r²SCAN run on rhombohedral BiCuF4 (R-3m) finished: conduction-band effective mass = 0.90 m_e
GLLB-SC run on monoclinic SnAg3P7 (P2_1/m) finished: conduction-band effective mass = 0.34 m_e
PBE run on BN (F-43m) finished: cell length a = 3.626 Å, density ρ = 3.459 g cm⁻³, ⟨d_NN⟩ = 1.570 Å, d_min(B–first shell) = 1.570 Å, first-shell B bond distance (max.) = 1.570 Å [observed: a = 3.615 Å (zinc blende, high-pressure form), density = 3.43 g/cm³ (c-BN, diamond-like)]
PBEsol run on rhombohedral ordered Al1.5Ga0.5O3 (R3) finished: volume per atom = 9 Å³/atom
PET-OMAD-S (machine-learned potential) run on rhombohedral Ti5CN4 (R-3m), +1% biaxial strain in the (0001) plane finished: volume per atom = 10 Å³/atom
PBEsol run on orthorhombic Ti2PbBaO6 (Pmm2), on the lattice of BaPbZr2O6 (remark: doubtful) finished: conduction-band effective mass = 0.89 m_e
HSE06@PBE run on α-Ge3N4 finished: theoretical minimum vertical band gap = 3.763 eV
SevenNet-l3i5 (machine-learned potential) run on tetragonal ZnLa2SiO6 (P4/mmm) (remark: without LO-TO splitting) finished: top zone-centre optical mode = 870 cm⁻¹